Calculated properties

Task: estimate the HSE06-D3(BJ)//r2SCAN+rVV10 result for butylsilane adsorbed on methylated amorphous SiO2 with 2.8 Si-CH3/nm² and 1.4 OH/nm² (model of SiOCH) (1.45 nm² supercell) (remark: not checked against measurements; one patch of a glass that a learned potential made; the slab may have a lower form).
Answer: ΔE_ads for the molecularly adsorbed state (negative = stable) -0.73 eV

Q: What does r2SCAN+rVV10 give for trichloro(cyclopentadienyl)hafnium adsorbed on a full inhibitor layer of acetic acid (bound by AcOH → C2H3O2* + ½ H2; 7.6 per nm²), less one molecule per cell, on bare Ru(0001) (1.57 nm² cell) (remark: not checked against measurements)?
A: The ΔE_ads for the molecularly adsorbed state (negative = stable) is -0.44 eV.

Task: estimate the r2SCAN+rVV10 result for methoxo(methyl)bis(methylcyclopentadienyl)hafnium adsorbed on a full inhibitor layer of acetylacetone (enol) (bound by Hacac → C5H7O2* + ½ H2; 2.7 per nm²) on bare W(110) (1.48 nm² cell) (remark: not checked against measurements).
Answer: ΔE_ads for the molecularly adsorbed state (negative = stable) -0.82 eV

Q: What does HSE06-D3(BJ)//r2SCAN+rVV10 give for dichlorodimethylsilane adsorbed on amorphous Al2O3 with 7.2 OH per 100 Å² of surface (1.11 nm² supercell) (remark: not checked against measurements; one patch of a glass that a learned potential made; the slab has a lower form)?
A: The ΔE_ads for the molecularly adsorbed state (negative = stable) is -0.99 eV.

Task: estimate the r2SCAN+rVV10 result for H2 adsorbed on β-Si3N4(0001) with 6.0 OH and 6.0 NH per nm², carrying the product of O-H* + MoO2Br2 → O-MoO2Br* + HBr (1.50 nm² cell) (remark: not checked against measurements; the reference surface relaxed to a lower form; the slab has a lower form).
Answer: ΔE_ads for the molecularly adsorbed state (negative = stable) -0.08 eV